Within PBE, orthorhombic Mn2B is found to have a net moment of 0.00 μB per atom.